Calculated properties

Sc2Ge2Se5 (space group Cm), (010) surface, 8.2 Å film
functional: DFT-LDA
electron affinity: 3.95 eV

Li$_2$O (space group No. 136), (001) facet, 13.8-Å-thick slab
functional: SCAN
electron affinity: 1.48 eV

Zn$_3$MgSe$_3$Te (space group No. 160), (11$\bar{2}$0) facet, 6.2-Å-thick slab
functional: DFT (PBEsol)
electron affinity: 3.61 eV

Rb$_2$HOCl (space group No. 11), (010) facet, 8.8-Å-thick slab
functional: hybrid DFT (HSE06)
electron affinity: 1.21 eV

Zn$_2$Be$_2$MgS$_5$ (space group No. 160), (11$\bar{2}$0) facet, 7.3-Å-thick slab
functional: r2SCAN+D3(BJ)
electron affinity: 2.89 eV

TlLuPo$_2$ (space group No. 166), (11$\bar{2}$0) facet, 4.4-Å-thick slab
functional: hybrid DFT (HSE06)
electron affinity: 3.23 eV

SrAgBiSe3 (space group P21/m), (010) surface, 6.3 Å film
functional: r2SCAN+D3(BJ)
electron affinity: 3.81 eV

SrGeN$_2$ (space group No. 14), (001) facet, 10.5-Å-thick slab
functional: SCAN+rVV10
electron affinity: 1.65 eV

SrBiO2Cl (space group P21/m), (010) surface, 4.2 Å film
functional: hybrid DFT (HSE06)
electron affinity: 2.36 eV

AlInTe$_3$ (space group No. 9), (010) facet, 12.9-Å-thick slab
functional: PBEsol+D3(BJ)
electron affinity: 4.14 eV

CdGeN$_2$ (space group No. 122), (110) facet, 6.9-Å-thick slab
functional: DFT (r2SCAN)
electron affinity: 4.46 eV

ScKSe$_2$, (11$\bar{2}$0)-oriented slab, ca. 14 Å thick, in the ordered crystal's own setting, outermost K sites occupied by Cs
functional: TASK
electron affinity: 1.29 eV

Be2SeTe (space group I-42d), (110) surface, 11.4 Å film
functional: HSE03
electron affinity: 3.43 eV

CsCuF3 (space group P4/mbm), (100) surface, 6.4 Å film
functional: hybrid DFT (HSE06)
remark: doubtful: this k-mesh is coarse for a metal
electron affinity: 4.00 eV

InSbTe$_3$ (space group No. 62), two-dimensional structure, 2 monolayers
functional: HSE06+D3(BJ)
electron affinity: 4.25 eV

PdRb$_2$Br$_4$Cl$_2$ (space group No. 139), (101) facet, 11.8-Å-thick slab
functional: hybrid DFT (HSE06)
electron affinity: 5.09 eV